Computed values

At the r²SCAN+rVV10 level, the Ru(EtCp)2 + clean Mo(110) adsorption system (adsorbed without dissociation, 0.89/nm²) (remark: this method missed its lab check; partly dissociated, with a bond stretched by over 18%) shows an adsorption energy (negative if bound) of -3.94 eV.
At the r²SCAN+rVV10//rev-vdW-DF2 level, CH3OH on CO-precovered Ru(10-15) (8.9 CO/nm²) (periodic surface cell of 1.35 square nanometres) (remark: the same calculation in rev-vdW-DF2 missed its lab check on clean surfaces; the search may have missed a lower arrangement of the layer) shows an adsorption energy (negative if bound) of -1.23 eV and a change in adsorption energy from the clean surface (positive if weaker) of -0.03 eV.
At the RPBE//rev-vdW-DF2 level, H2 adsorbed on Al-terminated D023-ZrAl3(110) (remark: the same calculation in rev-vdW-DF2 missed its lab check) shows an adsorption energy (negative if bound) of 0.01 eV.
At the r²SCAN+rVV10 level, ZrCp(NMe2)3 adsorbed on bare β-Ga2O3(010) (adsorbed without dissociation, 0.73/nm²) (remark: not checked against measurements; the surface is metastable, as it has a lower form; a bond of the surface opens) shows an adsorption energy (negative if bound) of -4.70 eV.
According to rev-vdW-DF2//r²SCAN+rVV10, atomic N adsorbed on AlN(10-10), with one NH2 on each top Al and one H on each top N (coverage 1.08 per nm²) (remark: not checked against measurements; at best metastable, as a reacted form is lower in r2SCAN+rVV10) has an adsorption energy (negative if bound) of -0.23 eV and an adsorption energy (against half a free N2 molecule) of 4.93 eV.
At the r²SCAN+rVV10//rev-vdW-DF2 level, Al(CH3)2Cl adsorbed on the Sc-precovered (10.3 nm⁻²), Al/Sc-terminated (111) surface of Al3Sc (periodic surface cell of 1.16 square nanometres) (remark: the same calculation in rev-vdW-DF2 missed its lab check on clean surfaces; the surface itself rearranges; may include the slab's own magnetism; the program warned about an electronic state; an adsorbed state may be short-lived; it may split as it lands) shows an adsorption energy (negative if bound) of -3.26 eV.
According to rev-vdW-DF2, a SiCl3F surface species on C54-TiSi2(131) with Si and Ti in the outermost layer (axis lengths a < b < c) (remark: this method missed its lab check) has an adsorption energy (negative if bound) of -0.76 eV and a formation energy (against HF(g), SiH4(g), HCl(g) and H2(g)) of -4.39 eV.
According to RPBE//rev-vdW-DF2, AlH(CH3)2 adsorbed on Al-terminated γ-TiAl(110) precovered with 10.2 CH3 per nm² (periodic surface cell of 1.37 square nanometres) (remark: the same calculation in rev-vdW-DF2 missed its lab check on clean surfaces; the surface itself rearranges; an adsorbed state may be short-lived; it may split as it lands; the layer has a lower arrangement that the search missed; may include a further rebuilding of the surface) has an adsorption energy (negative if bound) of 0.13 eV.
At the r²SCAN+rVV10//rev-vdW-DF2 level, C6H6 adsorbed on Si-terminated Mo3Si(110) precovered with 17.7 Si per nm² (1.35 nm² cell) (remark: the same calculation in rev-vdW-DF2 missed its lab check on clean surfaces; the search may have missed a lower arrangement of the layer) shows an adsorption energy (negative if bound) of -0.65 eV and a change in adsorption energy from the clean surface (positive if weaker) of -0.07 eV.
At the optB88-vdW//rev-vdW-DF2 level, adsorbed HF on the mixed Ru/Si-terminated (110) surface of CsCl-type RuSi with a precoverage of 14.4 F atoms per nm² (periodic surface cell of 0.97 square nanometres) (remark: the same calculation in rev-vdW-DF2 missed its lab check on clean surfaces; the surface itself rearranges; the layer rearranges into a lower form than its reference; an adsorbed state may be short-lived; the layer has a lower arrangement that the search missed; the search may have missed a lower arrangement of the layer; may include a further rebuilding of the surface; the layer is metastable) shows an adsorption energy (negative if bound) of -0.34 eV.
According to r²SCAN+rVV10//rev-vdW-DF2, Al(CH3)3 adsorbed on the Rh-precovered (15.8 nm⁻²), Al/Rh-terminated (110) surface of RhAl (periodic surface cell of 1.01 square nanometres) (remark: the same calculation in rev-vdW-DF2 missed its lab check on clean surfaces; a bond is so stretched that an adsorbate may be little more than its pieces; an adsorbed state may be short-lived; it may split as it lands) has an adsorption energy (negative if bound) of -2.83 eV and a change in adsorption energy from the clean surface (positive if weaker) of -1.16 eV.
At the RPBE//rev-vdW-DF2 level, BCl3_ads on rhodium (100) (remark: the same calculation in rev-vdW-DF2 missed its lab check) shows an adsorption energy (negative if bound) of -0.27 eV and a formation energy (against HCl(g), BH3(g) and H2(g)) of -2.40 eV.
At the optB88-vdW//rev-vdW-DF2 level, a Co(CO)3(NO) adsorbate on Si-terminated CoSi2(111) bearing 5.4 N atoms nm⁻² (periodic surface cell of 1.12 square nanometres) (remark: the same calculation in rev-vdW-DF2 missed its lab check on clean surfaces; the surface itself rearranges; the layer rearranges into a higher form than its reference, and a lower one may exist; the layer has a lower arrangement that the search missed; may include a further rebuilding of the surface; the layer is metastable) shows an adsorption energy (negative if bound) of -1.97 eV.
At the rev-vdW-DF2//r²SCAN+rVV10 level, SiHMe3 adsorbed on hydroxylated wurtzite ZnO(0001), with 5.6 bridging OH per nm² (adsorbed without dissociation, 0.92/nm²) (remark: not checked against measurements; the slab has an unscreened polarization field; at best metastable, as a reacted form is lower in r2SCAN+rVV10) shows an adsorption energy (negative if bound) of -0.40 eV.
At the r²SCAN+rVV10 level, Ru(EtCp)2 adsorbed on bare θ-TaN(0001), ending in Ta (adsorbed without dissociation, 1.12/nm²) (remark: this method missed its lab check; the program warned about an electronic state; partly dissociated, with a bond stretched by over 18%; the surface is metastable, as it has a lower form) shows an adsorption energy (negative if bound) of -6.07 eV.
According to HSE06-D3//r²SCAN+rVV10, O3 on NH2/H-terminated GaN(10-10), one NH2 per top Ga and one H per top N (adsorbed without dissociation, 1.01/nm²) (remark: not checked against measurements; at best metastable, as a reacted form is lower in r2SCAN+rVV10) has an adsorption energy (negative if bound) of -0.29 eV.